Crystal	Symmetry	System	Theory	Result	expt.
ordered Mg0.75Zn0.25O	Cmmm	-	DFT (LDA)	modulus of rigidity (Hill average) 120.7 GPa; aggregate Young's modulus Y (VRH) 293.5 GPa; total-energy difference E − E_P4/mmm -0.08 meV per atom; Voigt-Reuss-Hill Poisson ratio ν_VRH 0.216; polycrystalline longitudinal elastic wave velocity vl 8.541 km/s	-
TaN	P63mc	-	PET-MAD-S 1.6 (machine-learned potential)	modulus of rigidity (Hill average) 88.83 GPa; aggregate Young's modulus Y (VRH) 240.3 GPa; c11 352.8 GPa; c12 213.9 GPa; c13 179.5 GPa; c33 665.6 GPa	TaN (hcp): Young's modulus = 575.6 GPa
CaScGa8	C2/m	-	PET-OMat-S (machine-learned potential)	modulus of rigidity (Hill average) 17.41 GPa; aggregate Young's modulus Y (VRH) 47.38 GPa; Voigt-Reuss-Hill Poisson ratio ν_VRH 0.360; polycrystalline longitudinal elastic wave velocity vl 3.859 km/s; speed of sound (shear waves, polycrystal) 1.803 km/s; Debye temperature derived from elastic moduli 222.9 K	-
Pt5TlPb	P4/mmm	-	PET-MAD-S 1.6 (machine-learned potential)	modulus of rigidity (Hill average) 36.41 GPa; aggregate Young's modulus Y (VRH) 100.8 GPa; c11 185.2 GPa; c12 130.0 GPa; c13 127.6 GPa; c33 168.8 GPa	-
BaCaSn2O6	P4/mmm	-	DFT (PBE)	modulus of rigidity (Hill average) 81.03 GPa; aggregate Young's modulus Y (VRH) 203.8 GPa; c11 261.9 GPa; c12 83.93 GPa; c13 75.15 GPa	-
trigonal Te	P3221	-	PBE+D3	modulus of rigidity (Hill average) 20.73 GPa; aggregate Young's modulus Y (VRH) 50.82 GPa; total-energy difference E − E_P3121 0.00 meV per atom; Voigt-Reuss-Hill Poisson ratio ν_VRH 0.226	shear modulus = 16 GPa (trigonal), Young's modulus = 41.16 GPa (hexagonal), Poisson's ratio = 0.33 (hexagonal)
GeSi7	Pm	on the lattice of PbSi7	DFT (PBEsol)	modulus of rigidity (Hill average) 56.37 GPa; aggregate Young's modulus Y (VRH) 130.8 GPa; Voigt-Reuss-Hill Poisson ratio ν_VRH 0.161; polycrystalline longitudinal elastic wave velocity vl 7.389 km/s; speed of sound (shear waves, polycrystal) 4.699 km/s	-
Mg2ZrTiO6	P4/mmm	-	SevenNet-l3i5 (machine-learned potential)	modulus of rigidity (Hill average) 67.92 GPa; aggregate Young's modulus Y (VRH) 179.7 GPa; c11 260.7 GPa; c12 162.1 GPa; c13 90.34 GPa; c33 318.0 GPa	-
Li2NbAsO6	R-3	-	SevenNet-l3i5 (machine-learned potential)	modulus of rigidity (Hill average) 105.4 GPa; aggregate Young's modulus Y (VRH) 260.5 GPa; c11 301.6 GPa; c12 76.61 GPa; c13 108.3 GPa; c33 288.8 GPa	-
Ba2TiSnO6	Fm-3m	-	MACE-MPA-0+D3(BJ) (machine-learned potential)	modulus of rigidity (Hill average) 100.1 GPa; aggregate Young's modulus Y (VRH) 247.0 GPa; c11 278.6 GPa; c12 92.75 GPa; c44 105.2 GPa	-
Au2BiAlO4	P-3m1	-	MACE-MPA-0 (machine-learned potential)	modulus of rigidity (Hill average) 25.37 GPa; aggregate Young's modulus Y (VRH) 70.80 GPa; c11 121.9 GPa; c12 86.13 GPa; c13 91.98 GPa; c33 317.5 GPa	-
Cu2TaCo3	Cm	-	PET-OMat-S (machine-learned potential)	modulus of rigidity (Hill average) 62.90 GPa; aggregate Young's modulus Y (VRH) 167.9 GPa; Voigt-Reuss-Hill Poisson ratio ν_VRH 0.335; polycrystalline longitudinal elastic wave velocity vl 4.821 km/s; speed of sound (shear waves, polycrystal) 2.401 km/s; Debye temperature derived from elastic moduli 347.5 K	-
ordered SnS1.25Se0.75	Cm	-	PET-OMAD-S (machine-learned potential)	modulus of rigidity (Hill average) 25.14 GPa; aggregate Young's modulus Y (VRH) 61.77 GPa	-
In2AlP2Sb	Imm2	-	PET-MAD-S 1.6 (machine-learned potential)	modulus of rigidity (Hill average) 28.60 GPa; aggregate Young's modulus Y (VRH) 73.97 GPa; Voigt-Reuss-Hill Poisson ratio ν_VRH 0.293; Vickers hardness (empirical model) 4.318 GPa; polycrystalline longitudinal elastic wave velocity vl 4.631 km/s; speed of sound (shear waves, polycrystal) 2.505 km/s	-
ZnTe	F-43m	-	DFT (LDA)	modulus of rigidity (Hill average) 26.35 GPa; aggregate Young's modulus Y (VRH) 68.21 GPa; c11 78.19 GPa; c12 43.86 GPa; c44 35.12 GPa	shear modulus = 23 GPa (polycrystal, 298 K), Young's modulus = 61.3 GPa (bulk sample, nanoindentation), C11 = 71.3 GPa (cubic), C12 = 40.9 GPa (cubic), C44 = 30.8 GPa (cubic)
Sr2SbVO6	P4/mmm	-	PET-OMat-S (machine-learned potential)	modulus of rigidity (Hill average) 84.40 GPa; aggregate Young's modulus Y (VRH) 212.3 GPa; Voigt-Reuss-Hill Poisson ratio ν_VRH 0.258; polycrystalline longitudinal elastic wave velocity vl 6.796 km/s; speed of sound (shear waves, polycrystal) 3.882 km/s; Debye temperature derived from elastic moduli 543.9 K	-
NiWF6	R-3	-	PET-OMat-S (machine-learned potential)	modulus of rigidity (Hill average) 20.40 GPa; aggregate Young's modulus Y (VRH) 47.54 GPa; c11 44.07 GPa; c12 -3.18 GPa; c13 23.58 GPa; c33 68.05 GPa	-
NiCu2	Fm-3m	-	DFT (PBE)	modulus of rigidity (Hill average) 9.60 GPa; aggregate Young's modulus Y (VRH) 28.04 GPa; c11 122.6 GPa; c12 112.2 GPa; c44 14.44 GPa	-
Ti3Co3GeSi2	P-62m	-	SevenNet-l3i5 (machine-learned potential)	modulus of rigidity (Hill average) 67.08 GPa; aggregate Young's modulus Y (VRH) 176.0 GPa; c11 226.2 GPa; c12 107.8 GPa; c13 122.3 GPa; c33 247.7 GPa	-
Ta2MoCN2	P-6m2	-	PET-OMat-S (machine-learned potential)	modulus of rigidity (Hill average) 186.6 GPa; aggregate Young's modulus Y (VRH) 470.6 GPa; c11 573.6 GPa; c12 189.1 GPa; c13 193.9 GPa; c33 660.5 GPa	-
Y3Sc4AlN8	Pmmm	-	PET-OMat-S (machine-learned potential)	modulus of rigidity (Hill average) 124.8 GPa; aggregate Young's modulus Y (VRH) 302.4 GPa	-
CrTi3HfN5	I4mm	-	PET-OMat-S (machine-learned potential)	modulus of rigidity (Hill average) 138.1 GPa; aggregate Young's modulus Y (VRH) 350.0 GPa; c11 443.3 GPa; c12 182.2 GPa; c13 127.5 GPa; c33 497.3 GPa	-
Ni	Fm-3m	-	MACE-MPA-0 (machine-learned potential)	modulus of rigidity (Hill average) 94.94 GPa; aggregate Young's modulus Y (VRH) 248.4 GPa; c11 290.1 GPa; c12 179.1 GPa; c44 136.0 GPa; Voigt-Reuss-Hill Poisson ratio ν_VRH 0.308	shear modulus = 79 GPa (fcc, polycrystal), Young's modulus = 207 GPa, C11 = 251 GPa (fcc, single crystal), C12 = 150 GPa (fcc, single crystal), C44 = 124 GPa (fcc, single crystal), Poisson's ratio = 0.31 (fcc)
PtAg3	Pm-3m	-	EAM (force field)	modulus of rigidity (Hill average) 44.21 GPa; aggregate Young's modulus Y (VRH) 120.1 GPa; c11 174.9 GPa; c12 124.5 GPa; c44 64.35 GPa; Voigt-Reuss-Hill Poisson ratio ν_VRH 0.358	-